Simulation summary

tetragonal Ti₂HfIr₂CoAl₂ (space group #115) by MACE-MPA-0 (machine-learned potential) (remark: without LO-TO splitting) => ω_max(Γ) 353 1/cm
KNa3I4 (space group Cmmm) by GGA-PBEsol (remark: without LO-TO splitting) => ω_max(Γ) 165 1/cm
rhombohedral Mg₅Mn₂Se₃Te₄ (space group #160) by PET-OMat-S+D3(BJ) (machine-learned potential) (remark: without LO-TO splitting) => ω_max(Γ) 301 1/cm
hexagonal NbAg₂ (space group #191) by BLYP (remark: without LO-TO splitting) => ω_max(Γ) 179 1/cm